First-principles data

According to r²SCAN+U, Na2Ba2V3F12 [R3] has an enthalpy of formation of -3.31 eV atom⁻¹.
At the HSE level, Cs2LiYF6 [Fm-3m, cubic] shows an enthalpy of formation of -3.45 eV atom⁻¹.
At the r²SCAN level, Cs2Cr3ZrO12 [R32, rhombohedral] shows an enthalpy of formation of -2.25 eV atom⁻¹.
According to r²SCAN, LiMnGe [P6_3/mmc, hexagonal] has an enthalpy of formation of -0.30 eV atom⁻¹.
At the r²SCAN level, Ti2Mn3Fe [P63/mmc] shows an enthalpy of formation of -0.10 eV atom⁻¹.
At the optB88-vdW level, SrCaBr4 [P2/c, monoclinic] shows an enthalpy of formation of -2.18 eV atom⁻¹.
According to HSEsol, CsSn2Cl5 [I4/mcm, tetragonal] has an enthalpy of formation of -1.37 eV atom⁻¹.
According to r²SCAN, La2Cu2Ga [P4/mbm, tetragonal] has an enthalpy of formation of -0.31 eV atom⁻¹.
According to r²SCAN, TiTcSi [P4/nmm, tetragonal] has an enthalpy of formation of -0.51 eV atom⁻¹.
According to HSE, charge-disproportionated CaFeO3 has an enthalpy of formation of -2.06 eV atom⁻¹.
According to r²SCAN, KDy(SO4)2 [P-3m1, trigonal] has an enthalpy of formation of -2.24 eV atom⁻¹.
At the r²SCAN+U level, Co3Fe2F15 [P-1, triclinic] shows an enthalpy of formation of -2.32 eV atom⁻¹.
At the r²SCAN level, ScRhP [P-62m, hexagonal] shows an enthalpy of formation of -1.39 eV atom⁻¹.
According to r²SCAN, Li2Cu3MgO6 [P-1, triclinic] has an enthalpy of formation of -1.45 eV atom⁻¹.
At the r²SCAN level, CaBeO2 [P3_121, trigonal] shows an enthalpy of formation of -3.06 eV atom⁻¹.
According to r²SCAN, Na3Sn3BiSb2 [P6_3mc, hexagonal] has an enthalpy of formation of -0.29 eV atom⁻¹.
At the GGA-PBE level, Nb6SnSb [Pm-3] shows an enthalpy of formation of -0.23 eV atom⁻¹.
At the r²SCAN+rVV10 level, SrMgS2 [P6_3mc, hexagonal] shows an enthalpy of formation of -1.91 eV atom⁻¹.
According to r²SCAN, SrZnSbH [P3m1] has an enthalpy of formation of -0.75 eV atom⁻¹.
At the HSE level, Mn2O3 [C2/c, monoclinic] shows an enthalpy of formation of -1.89 eV atom⁻¹. Experiment gives Mn2O3 (phase not stated) a formation enthalpy of -232 kcal/mol (298 K).
At the r²SCAN level, inverse spinel MgGa2O4 [Imma, orthorhombic] shows an enthalpy of formation of -2.39 eV atom⁻¹.
According to r²SCAN, Li3CrN3 [C2221] has an enthalpy of formation of -0.61 eV atom⁻¹.
According to GGA-PBE, EuPb [P4/mmm, tetragonal] has an enthalpy of formation of -0.58 eV atom⁻¹.
According to r²SCAN, PbCuScS3 [Cmcm, orthorhombic] has an enthalpy of formation of -1.22 eV atom⁻¹.
According to r²SCAN, Cs2Ca2TeO6 [C2/m] has an enthalpy of formation of -2.15 eV atom⁻¹.
According to r²SCAN, α-Ta5Si3 [I4/mcm, tetragonal] has an enthalpy of formation of -0.67 eV atom⁻¹. In the lab, it shows a formation enthalpy of -76 kcal/mol (298 K).
At the vdW-DF3-opt2 level, GeSbAsTe [Pm, monoclinic] shows an enthalpy of formation of -0.02 eV atom⁻¹.
At the r²SCAN level, Er2Au [Pnma, orthorhombic] shows an enthalpy of formation of -0.75 eV atom⁻¹.
According to r²SCAN+rVV10, TlLuTe2 [R-3m, rhombohedral] has an enthalpy of formation of -1.15 eV atom⁻¹.
According to r²SCAN, CuAu3S2 [R-3m, rhombohedral] has an enthalpy of formation of -0.12 eV atom⁻¹.
At the r²SCAN level, Ca3SbBO3 [P6_3/mmc, hexagonal] shows an enthalpy of formation of -2.60 eV atom⁻¹.
According to r²SCAN+U, Co2Sc3F15 [Amm2, orthorhombic] has an enthalpy of formation of -3.39 eV atom⁻¹.